compound	theory	remark	density of states within about 0.4 eV of the Fermi level [states/eV per atom]
palladium (Pd)	r²SCAN	doubtful	1.536